First-principles data

DFT-r2SCAN run on a Si dangling bond (backed by two Si and one Ge) near the interface of SiO2 on Si0.5Ge0.5(001) strained to Si, 0.8 Å into the Si0.5Ge0.5 from interface 2, total charge +1, reaction: Si-H + H on an anion → bare Si + H2 (remark: one path at one site in one model; the same calculation in HSE06 missed its lab check) finished: saddle-point energy referenced to the lone neutral dangling bond, a free H2 molecule and a hole at the Si0.5Ge0.5 VBM = 1.06 eV, product-state energy referenced to the neutral dangling bond alone, gaseous H2 and a hole at the valence band edge of Si0.5Ge0.5 = 0.69 eV